DFT results

r2SCAN+D3(BJ) run on GeGaSbSe in P3m1, trigonal finished: lowest optical phonon at the zone centre (negative if imaginary) = 52.38 cm⁻¹
optB86b-vdW run on intermetallic SrPdAg4 in F-43m, cubic finished: volume = 19.9 Å³/atom